Hf on Al's site next to a vacancy of O in alpha-Al2O3 (space group R-3c) (charge -2, spin 1/2, about C1 symmetry, nucleus: Al with 3 O at 1.78 to 1.88 Å, 2.57 Å from the atom with the most spin) was studied in DD-PBE0 on HSE06 geometries (remark: the isotropic part lacks core polarization), where its isotropic component of the aluminum-27 hyperfine interaction equals 101 MHz and its b(²⁷Al) = (A_∥ − A_iso)/2 equals 5.64 MHz.
Within PBEsol on HSE06 geometries, Hg on Al's site in wurtzite AlN (space group P63mc) (charge +1, spin 1, about Cs symmetry, nucleus: Al with 4 N at 1.87 to 1.89 Å, 1.89 Å from the atom with the most spin, mean of 2 alike) (remark: the isotropic part lacks core polarization) is found to have an isotropic component of the aluminum-27 hyperfine interaction of -8.92 MHz and a b(²⁷Al) = (A_∥ − A_iso)/2 of 0.32 MHz.